Computed values

Formula, Method, Remark, Base-10 logarithm of the per-site forward rate constant in s⁻¹ at 200 °C and unit coverages, Base-10 logarithm of the per-site forward rate constant in s⁻¹ at 300 °C and unit coverages, Base-10 logarithm of the per-site forward rate constant in s⁻¹ at 400 °C and unit coverages, "log10 of the reverse rate constant in s⁻¹ at 300 °C, per site at unit coverages"
reaction of adsorbed cyclo[CH(O)CHCH2CH2CHCH] with adsorbed O to adsorbed cyclo[CH(O)CHCHCH2CHCH] and OH on Ir(100), harmonic transition-state theory on optB88-vdW//rev-vdW-DF2, the same calculation in rev-vdW-DF2 missed its lab check on barriers, 2.0, 3.9, 5.2, -0.4